DFT results

At the transition-state theory on r2SCAN+rVV10 (no better than guessing on published processes) level, the initial uptake of tricarbonyl(2,3-dimethylbutadiene)ruthenium after the inhibitor aniline (100 Pa; a full layer wherever it stays) on clean Ru(0001) vs. SiOCH modelled as methylated a-SiO2 with 2.8 Si-CH3/nm² and 1.4 OH/nm² (precursor gas at 10 Pa) (remark: this method missed its lab check on sticking probabilities; first steps on ideal surfaces, not a film's selectivity; one patch of a glass that a learned potential made; the slab may have a lower form; this approach missed its lab check on selectivity; uptake on Ru(0001) may be too high; uptake on SiOCH is rough) shows a log10 of the uptake rate on Ru(0001) over that on SiOCH (150 °C) of 13.3.